Simulation summary

According to Eliashberg theory (on r²SCAN's linear response, with PBEsol's spin-orbit correction), eta-AuSn4 (space group Ccce, #68) has a coherence length without defects in r2SCAN, with any correction for spin-orbit coupling of 194 nm, a product of λ and the phonons' mean square energy of 66 meV² and a logarithmic mean energy of the phonons that couple in r2SCAN, with any correction for spin-orbit coupling of 7.1 meV.

According to Eliashberg theory (on r²SCAN's linear response, with PBEsol's spin-orbit correction), tetragonal Au4Be3 (space group I4/mmm, #139) (spin-orbit: if heavy) has a coherence length without defects in r2SCAN, with any correction for spin-orbit coupling of 401 nm, a spread of the superconducting gap over the Fermi surface in r2SCAN, with any correction for spin-orbit coupling of 34 % and a product of λ and the phonons' mean square energy in r2SCAN, with any correction for spin-orbit coupling of 300 meV².

According to Eliashberg theory (on r²SCAN's linear response, with PBEsol's spin-orbit correction), BaRh2Sb2 (space group I4/mmm) (spin-orbit: if heavy) has a coherence length without defects in r2SCAN, with any correction for spin-orbit coupling of 486 nm and a product of λ and the phonons' mean square energy in r2SCAN, with any correction for spin-orbit coupling of 77 meV².

According to Eliashberg theory (on r²SCAN's linear response, with PBEsol's spin-orbit correction), tetragonal PdBi2 (space group I4/mcm, #140) (spin-orbit: if heavy) has a coherence length without defects in r2SCAN, with any correction for spin-orbit coupling of 76 nm, a spread of the superconducting gap over the Fermi surface in r2SCAN, with any correction for spin-orbit coupling of 36 % and a product of λ and the phonons' mean square energy in r2SCAN, with any correction for spin-orbit coupling of 53 meV².

At the Eliashberg theory (on r²SCAN's linear response, with PBEsol's spin-orbit correction) level, YRe4Si2 (space group Cmmm) (spin-orbit: if heavy) shows a coherence length without defects in r2SCAN, with any correction for spin-orbit coupling of 46 nm, a spread of the superconducting gap over the Fermi surface in r2SCAN, with any correction for spin-orbit coupling of 30 %, a product of λ and the phonons' mean square energy in r2SCAN, with any correction for spin-orbit coupling of 361 meV² and a thermodynamic critical field at 0 K of 74 mT.

At the Eliashberg theory (on r²SCAN's linear response, with PBEsol's spin-orbit correction) level, hexagonal Ta4W3 (space group P6/mmm, #191) (spin-orbit: if heavy) shows a coherence length without defects in r2SCAN, with any correction for spin-orbit coupling of 92 nm, a spread of the superconducting gap over the Fermi surface in r2SCAN, with any correction for spin-orbit coupling of 48 % and a product of λ and the phonons' mean square energy in r2SCAN, with any correction for spin-orbit coupling of 173 meV².

According to Eliashberg theory (on r²SCAN's linear response, with PBEsol's spin-orbit correction), cubic Hf3TiN4 (space group Pm-3m, #221) (spin-orbit: if heavy) has a coherence length without defects in r2SCAN, with any correction for spin-orbit coupling of 33 nm, a spread of the superconducting gap over the Fermi surface in r2SCAN, with any correction for spin-orbit coupling of 42 % and a product of λ and the phonons' mean square energy in r2SCAN, with any correction for spin-orbit coupling of 1100 meV².

At the Eliashberg theory (on r²SCAN's linear response, with PBEsol's spin-orbit correction) level, T2-W5SiB2 (spin-orbit: if heavy) shows a coherence length without defects in r2SCAN, with any correction for spin-orbit coupling of 58 nm, a spread of the superconducting gap over the Fermi surface in r2SCAN, with any correction for spin-orbit coupling of 23 % and a product of λ and the phonons' mean square energy in r2SCAN, with any correction for spin-orbit coupling of 485 meV².

At the Eliashberg theory (on r²SCAN's linear response, with PBEsol's spin-orbit correction) level, orthorhombic In2SnTe3 (space group Immm, #71) (spin-orbit: if heavy) shows a coherence length without defects in r2SCAN, with any correction for spin-orbit coupling of 78 nm, a spread of the superconducting gap over the Fermi surface in r2SCAN, with any correction for spin-orbit coupling of 18 % and a product of λ and the phonons' mean square energy in r2SCAN, with any correction for spin-orbit coupling of 82 meV².

At the Eliashberg theory (on r²SCAN's linear response, with PBEsol's spin-orbit correction) level, tetragonal TaNb5Sn2 (space group P4_2/mcm, #132) shows a coherence length without defects in r2SCAN, with any correction for spin-orbit coupling of 6 nm, a product of λ and the phonons' mean square energy in r2SCAN, with any correction for spin-orbit coupling of 386 meV² and a logarithmic mean energy of the phonons that couple in r2SCAN, with any correction for spin-orbit coupling of 12.6 meV.

According to Eliashberg theory (on r²SCAN's linear response, with PBEsol's spin-orbit correction), tetragonal MgNb5Sb2 (space group P-4m2, #115) (spin-orbit: if heavy) has a coherence length without defects in r2SCAN, with any correction for spin-orbit coupling of 21 nm, a spread of the superconducting gap over the Fermi surface in r2SCAN, with any correction for spin-orbit coupling of 31 % and a product of λ and the phonons' mean square energy in r2SCAN, with any correction for spin-orbit coupling of 287 meV².

At the Eliashberg theory (on r²SCAN's linear response, with PBEsol's spin-orbit correction) level, IrBe2 (space group I4/mmm) (spin-orbit: if heavy) shows a coherence length without defects in r2SCAN, with any correction for spin-orbit coupling of 1634 nm and a product of λ and the phonons' mean square energy in r2SCAN, with any correction for spin-orbit coupling of 670 meV².

According to Eliashberg theory (on r²SCAN's linear response, with PBEsol's spin-orbit correction), Hf5Zr2N2 (space group C2/m) has a coherence length without defects in r2SCAN, with any correction for spin-orbit coupling of 27 nm, a product of λ and the phonons' mean square energy in r2SCAN, with any correction for spin-orbit coupling of 371 meV² and a logarithmic mean energy of the phonons that couple in r2SCAN, with any correction for spin-orbit coupling of 13.8 meV.

At the Eliashberg theory (on r²SCAN's linear response, with PBEsol's spin-orbit correction) level, rock-salt HfN (space group Fm-3m) (spin-orbit: if heavy) shows a coherence length without defects in r2SCAN, with any correction for spin-orbit coupling of 55 nm, a spread of the superconducting gap over the Fermi surface in r2SCAN, with any correction for spin-orbit coupling of 49 % and a product of λ and the phonons' mean square energy in r2SCAN, with any correction for spin-orbit coupling of 1195 meV².

At the Eliashberg theory (on r²SCAN's linear response, with PBEsol's spin-orbit correction) level, tetragonal La2SnH (space group P4/nmm, #129) (spin-orbit: if heavy) shows a coherence length without defects in r2SCAN, with any correction for spin-orbit coupling of 355 nm and a product of λ and the phonons' mean square energy in r2SCAN, with any correction for spin-orbit coupling of 230 meV².

At the Eliashberg theory (on r²SCAN's linear response, with PBEsol's spin-orbit correction) level, AlB2-type TaB2 (space group P6/mmm) (spin-orbit: if heavy) shows a coherence length without defects in r2SCAN, with any correction for spin-orbit coupling of 37 nm, a spread of the superconducting gap over the Fermi surface in r2SCAN, with any correction for spin-orbit coupling of 43 % and a product of λ and the phonons' mean square energy in r2SCAN, with any correction for spin-orbit coupling of 1664 meV².

At the Eliashberg theory (on r²SCAN's linear response, with PBEsol's spin-orbit correction) level, orthorhombic HfTi2N3 (space group Immm, #71) (spin-orbit: if heavy) shows a coherence length without defects in r2SCAN, with any correction for spin-orbit coupling of 44 nm, a spread of the superconducting gap over the Fermi surface in r2SCAN, with any correction for spin-orbit coupling of 43 % and a product of λ and the phonons' mean square energy in r2SCAN, with any correction for spin-orbit coupling of 1065 meV².

At the Eliashberg theory (on r²SCAN's linear response, with PBEsol's spin-orbit correction) level, orthorhombic Ra2Pd2Au (space group Cmce, #64) (spin-orbit: if heavy) shows a coherence length without defects in r2SCAN, with any correction for spin-orbit coupling of 924 nm and a product of λ and the phonons' mean square energy of 25 meV².

According to Eliashberg theory (on r²SCAN's linear response, with PBEsol's spin-orbit correction), tetragonal NaPt2Be2 (space group I4/mmm, #139) (spin-orbit: if heavy) has a coherence length without defects in r2SCAN, with any correction for spin-orbit coupling of 174 nm, a spread of the superconducting gap over the Fermi surface in r2SCAN, with any correction for spin-orbit coupling of 132 % and a product of λ and the phonons' mean square energy in r2SCAN, with any correction for spin-orbit coupling of 435 meV².

At the Eliashberg theory (on r²SCAN's linear response, with PBEsol's spin-orbit correction) level, tetragonal CaAuSi3 (space group I4mm, #107) (spin-orbit: if heavy) shows a coherence length without defects in r2SCAN, with any correction for spin-orbit coupling of 325 nm, a spread of the superconducting gap over the Fermi surface in r2SCAN, with any correction for spin-orbit coupling of 57 % and a product of λ and the phonons' mean square energy in r2SCAN, with any correction for spin-orbit coupling of 330 meV².

At the Eliashberg theory (on r²SCAN's linear response, with PBEsol's spin-orbit correction) level, tetragonal Ta4MoC4 (space group I4/m, #87) (spin-orbit: if heavy) shows a coherence length without defects in r2SCAN, with any correction for spin-orbit coupling of 864 nm and a product of λ and the phonons' mean square energy in r2SCAN, with any correction for spin-orbit coupling of 667 meV².

According to Eliashberg theory (on r²SCAN's linear response, with PBEsol's spin-orbit correction), tetragonal HfTi4N5 (space group I4/mmm, #139) (spin-orbit: if heavy) has a coherence length without defects in r2SCAN, with any correction for spin-orbit coupling of 33 nm, a spread of the superconducting gap over the Fermi surface in r2SCAN, with any correction for spin-orbit coupling of 40 % and a product of λ and the phonons' mean square energy in r2SCAN, with any correction for spin-orbit coupling of 1223 meV².

At the Eliashberg theory (on r²SCAN's linear response, with PBEsol's spin-orbit correction) level, InSb-IV (space group Cmcm) shows a coherence length without defects in r2SCAN, with any correction for spin-orbit coupling of 180 nm, a product of λ and the phonons' mean square energy in r2SCAN, with any correction for spin-orbit coupling of 75 meV² and a logarithmic mean energy of the phonons that couple in r2SCAN, with any correction for spin-orbit coupling of 6.9 meV.

According to Eliashberg theory (on r²SCAN's linear response, with PBEsol's spin-orbit correction), Sr4Al2Ir2SbAsO6 (space group P4mm) (spin-orbit: if heavy) has a coherence length without defects in r2SCAN, with any correction for spin-orbit coupling of 17 nm, a spread of the superconducting gap over the Fermi surface in r2SCAN, with any correction for spin-orbit coupling of 35 % and a product of λ and the phonons' mean square energy in r2SCAN, with any correction for spin-orbit coupling of 272 meV².